r²SCAN run on ordered InAs0.75P0.25 in Pm-3m, #221 finished: average volume per atom = 22.4 A^3/atom
MACE-MPA-0 (machine-learned potential) run on KNaAsH in P3m1, #156 finished: average volume per atom = 25.2 A^3/atom
GGA-PBEsol run on MgScNO in P4/mmm, #123 finished: average volume per atom = 10.5 A^3/atom
GGA-PBEsol run on InSbO3 in R3m finished: average volume per atom = 15.7 A^3/atom
LDA run on Sr4MgAg in P4/mmm, #123 finished: average volume per atom = 35.1 A^3/atom
MACE-MPA-0 (machine-learned potential) run on Ba2PbGeO6 in P21, #4 finished: average volume per atom = 19.4 A^3/atom
PET-OMAD-S (machine-learned potential) run on SrPd2GeP in I4mm, #107 finished: average volume per atom = 18.2 A^3/atom
SCAN+rVV10 run on BeCdO2 in I-42d, -2% uniaxial strain along [100] finished: average volume per atom = 10.3 A^3/atom
PET-OMAD-S (machine-learned potential) run on InGaAlN3 in P3m1, #156, -1% uniaxial strain along [0001] finished: average volume per atom = 12.3 A^3/atom
HSE run on ordered Si1.5Ge0.5C3 in Cm, #8 finished: average volume per atom = 10.0 A^3/atom
HSE run on ScPdCuSn in F-43m, #216 finished: average volume per atom = 17.0 A^3/atom
TM run on ordered Zr0.25Ti0.75S2 in R-3m, #166, at 3 GPa finished: average volume per atom = 19.0 A^3/atom
r²SCAN run on TiRhAg2 in I4/mmm, #139, at 4.5 GPa finished: average volume per atom = 15.2 A^3/atom
LDA run on Mo3Bi in Pm-3n, #223 finished: average volume per atom = 16.7 A^3/atom
HSE06+D3 run on PGaO2S in P4mm, #99 finished: average volume per atom = 13.2 A^3/atom
LDA run on La2AsTe in P4/mmm finished: average volume per atom = 29.9 A^3/atom